DFT-r2SCAN gives IrCu2Mn3Si6 (C2/m) a mean distance from the Cu site to its 14 nearest neighbours of 2.620 Å.